DFT results

compound, system, functional, remark, result
a-WO₃ with 4.1 OH/nm² (W native oxide model), "reaction O-H* + butanal → O-(butanal·H)*, surface cell area 1.46 nm², p = 10 Pa", transition-state theory on ωB97M-V//r2SCAN+rVV10, r2SCAN+rVV10 missed its lab check on sticking probabilities; one patch of a glass that a learned potential made, "Arrhenius E_a of the reaction from the adsorbed state at 250 °C 0.67 eV; log10 k_fwd (k_fwd in s⁻¹, adsorbed reactant) at 250 °C 5.3; log10(k_−1/s⁻¹) for the reverse step at 250 °C 11.0; log₁₀ of the forward reaction rate per surface site (s⁻¹) at 250 °C, back reaction ignored 1.4"
"model native oxide of Cu: Cu₂O(100), bridging OH coverage 5.6 per nm²", "reaction O-H* + Ru(tmm)(CO)3 → O-Ru(CO)3(tmm·H)* (Ru(tmm)(CO)3 = tricarbonyl(trimethylenemethane)ruthenium) at a full inhibitor layer of 3-hexyne (bound by hexyne + H* → C6H11*; 2.8 per nm²), less one molecule per cell,, lateral cell area: 1.43 nm²", r2SCAN+rVV10, -, interatomic distance between the reacting hydrogen and carbon atoms at the transition state 1.45 angstrom; interatomic distance between the reacting ruthenium and oxygen atoms at the transition state 2.23 angstrom; interatomic distance between the reacting oxygen and hydrogen atoms at the transition state 1.17 angstrom; interatomic distance between the reacting ruthenium and carbon atoms at the transition state 3.23 angstrom
pristine m-HfO₂(-111) surface, "band of the skeletal bend at Hf bonded to three Cl and two O (mixed with the antisymmetric Hf-O stretch of O bonded to four Hf; antisymmetric Hf-O stretch of O bonded to three Hf; the lower in wavenumber of 2 such; one mode per cell) at the reacting site after the step HfCl4 → HfCl3* + Cl*, lateral cell size 1.3 nm²", r2SCAN+rVV10, "such values missed their lab check in r2SCAN+rVV10; the product may have lower forms; less sure, as it couples to atoms that were held", wave number (harmonic) 463 cm⁻¹
amorphous In-Ga oxide (In:Ga = 3:1), "O atom (bonded to 3 In and 1 Ga; 2.73 Å from the defect) at an O vacancy (charge +2; the missing O was bonded to 2 In and 2 Ga; nearest metals In at 2.2 Å, Ga at 2.4 Å, In at 2.5 Å, Ga at 2.6 Å and Ga at 3.4 Å)", r²SCAN, "not checked against measurements; a learned potential made the glass; includes a lasting rearrangement of the glass; without the cell's charged background, about 0.2 eV higher per unit of positive charge; with the core hole its sign may differ", "initial-state contribution to the O 1s binding energy shift from the average over O atoms in the defect-free film 0.49 eV; O 1s binding energy shift in the initial-state approximation, relative to the same atom without the defect 0.48 eV"
amorphous In-Ga-Zn oxide (In:Ga:Zn = 5:1:6), "O atom (bonded to 1 In and 3 Zn; to 1 In and 2 Zn without the defect; 3.70 Å from the defect) at interstitial H (charge -1; as a hydroxyl; nearest metals Zn at 2.4 Å, Zn at 2.5 Å, In at 2.7 Å, Zn at 2.9 Å and Zn at 3.3 Å)", HSE06 on r2SCAN geometries, "such values missed their lab check; a learned potential made the glass; it may ionize in a larger cell; metals trap two of the electrons, and in HSE06 such forms are almost never as stable as charge +1", electric quadrupole coupling constant C_Q of the O-17 nucleus 4.06 MHz
O at an interstitial site in amorphous In-Ga-Zn oxide (In:Ga:Zn = 3:1:1 at. ratio), "at a site where it rests at charge 0 as a peroxide ion, with O bonded to Ga at 1.89 Å, In at 2.23 Å, and O bonded to Zn at 2.03 Å, In at 2.24 Å, Fermi level at the conduction band minimum, against ½O2", r²SCAN, "a learned potential made the glass; not checked against measurements, and a related check on crystals missed; a single hole may be bound too weakly; one site in one model", energy required to form the defect in charge state -1 0.50 eV
Pca2_1 Hf₀.₅Zr₀.₅O₂(001) ferroelectric capacitor with Mo(001) electrodes under short-circuit boundary conditions, "8 cation layers thick, ordered alloy, bcc Mo strained to match the film, abrupt interfaces, single domain, polarization referenced to cubic fluorite", TASK on r2SCAN+rVV10 geometries, not checked against measurements; the electrode is strained by up to 5.6%, normal component of the electric field within the film (negative if directed against the polarisation) 1.9 MV/cm
"thiophene adsorbed on Si(100)-(2×1), with one H on each dimer atom", "undissociated, 0.85 molecules/nm²", r2SCAN+rVV10, not checked against measurements, "electronic adsorption energy ΔE_ads, exothermic negative -0.29 eV"
"amorphous SiO₂ with a methylated surface, used as a model of SiOCH, having 2.8 Si-CH₃ and 1.4 OH per square nanometer", "reaction [C4H9O3P]H* + MoCl5 → [C4H9O3P]MoCl4* + HCl at a full inhibitor layer of butylphosphonic acid (bound by BuPO3H2 + OH* → PC4H10O3* + H2O; 0.7 per nm²), lateral cell area: 1.45 nm²", HSE06-D3(BJ)//r2SCAN+rVV10, not checked against measurements; one patch of a glass that a learned potential made; the slab may have a lower form, apparent barrier (transition state vs. separated reactants) -0.66 eV; activation barrier from the adsorbed state 0.86 eV
amorphous Ta₂O₅ film surface with an areal OH density of 4.7/nm², "reaction OH* + BuSH → SBu* + H2O (BuSH = butanethiol), lateral cell area: 1.27 nm²", ωB97M-V//r2SCAN+rVV10, not checked against measurements; one patch of a glass that a learned potential made; the slab has a lower form, adsorbed-product state energy with respect to the isolated reactants -0.83 eV; reaction energy from the separated reactants to the separated products -0.05 eV; product desorption energy 0.78 eV
gaseous Ti(OMe)4(OH2), name: aquatetramethoxotitanium, ωB97M-V//ωB97X-D3(BJ), -, change in cation energy upon geometry optimization from the neutral structure -1.10 eV
gaseous ZnCpMe, name: (cyclopentadienyl)(methyl)zinc, r2SCAN-D4//ωB97X-D3(BJ), not checked against measurements; the ion is at best metastable, AEA with rearrangement upon electron attachment -0.07 eV; anion vertical detachment energy (after anion rearrangement) 0.95 eV